[HSE06 hybrid DFT] Rb2CuAgZn2S4 (C2/m): density = 4.004 g/cm³, mean distance to the nearest neighbour = 2.522 Å, lattice constant a = 13.58 Å, lattice constant b = 6.000 Å, lattice constant c = 6.124 Å, β of the conventional cell = 91.20 °